Calculated properties

Calculations on a Sc5SnBi4(001) slab (I4/m) (8.9-Å-thick slab) with HISS (remark: doubtful: it includes the strain energy of another functional's geometry) yield a surface energy of 0.61 J/m2.
Calculations on a Fe2Ga3(0001) slab (P-3m1) (19.5-Å-thick slab) with r2SCAN meta-GGA yield a net moment of 0.97 μB/atom.
Calculations on Sn3Ge3Se4Te2 (Cm) with DFT-LDA yield a bulk modulus of 44 GPa.
Calculations on a Heusler MnFe2Al(110) slab (Fm-3m) (4.0-Å-thick slab) with DFT (PBEsol) (remark: not the ground state) yield a net moment of 0.74 μB/atom.
Calculations on C substituting for S (site 2 of 2) in Y6SbP2S3 (P-1) (1 in 9) with DFT (PBEsol) yield a density of states within about 0.4 eV of the Fermi level of 0.276 states/eV per atom.
Calculations on TaSeTe (P3m1) with rVV10 yield an energy of formation of -0.46 eV/atom.
Calculations on Ga2BN2As (Imm2) with r2SCAN meta-GGA (remark: doubtful) yield a hole mass (harmonic mean over directions) of 0.266 m_e.
With HSE06 hybrid DFT, we obtain for Ti4Co7Ge6 (Im-3m) a density of states within about 0.4 eV of the Fermi level of 0.623 states/eV per atom.
Calculations on a Cs atom occupying a Rb lattice site in RbICl (P-1) (site fraction 1/10) with BEEF-vdW (remark: doubtful: it includes the strain energy of another functional's geometry) yield a substitution energy of -0.07 eV.
Calculations on a Ba2CaFeO6(110) slab (Fm-3m) (8.7-Å-thick slab) with DFT-LDA yield a calculated band gap of 0.00 eV.
Calculations on a SrPdSi3(100) slab (I4mm) (8.5-Å-thick slab) with HSE06 hybrid DFT (remark: doubtful) yield a density of states within about 0.2 eV of the Fermi level of 0.283 states/eV per atom.
With DFT (PBEsol), we obtain for Mg5In (Amm2) an energy of formation of -0.05 eV/atom.
Calculations on a neutral Hf vacancy in HfTa2NbC4 (Pmm2) (32 atoms per supercell) with DFT (PBEsol) yield a density of states within about 0.4 eV of the Fermi level of 0.280 states/eV per atom.
With DFT (PBEsol), we obtain for a Pd2B(001) slab (Pnnm) (4.7-Å-thick slab) a surface energy of 2.20 J/m2.
With r2SCAN meta-GGA, we obtain for a TiGa(001) slab (I41/amd) (9.6-Å-thick slab) a mean distance to the nearest neighbour of 2.603 Å, a distance between the film's outermost nuclei of 7.068 Å and a shortest distance between two atoms of 2.583 Å.
Calculations on neutral O at an interstitial site in Ti3Sb (I4/mmm) (36-atom cell, Ti-rich growth conditions) with r2SCAN meta-GGA yield a defect formation energy of -5.04 eV.